DFT results

With DFT-r2SCAN, we obtain for the Cd_K defect in cubic perovskite KTO (substituted fraction x = 1/8) a unit-cell edge length a of 3.993 Å, an average bond length at the dopant site (12 nearest neighbors) of 2.766 Å and a lattice volume change on a per-atom basis of -0.182 %.
With r²SCAN+D3(BJ)-ATM, we obtain for the N_O defect (3-fold site) in Hf1 O4 Zn2 (space group C2/m) (substituted fraction x = 1/20) a computed largest spacing between adjacent energy levels near the Fermi level of 1.585 eV and a computed occupied-unoccupied gap of 1.585 eV.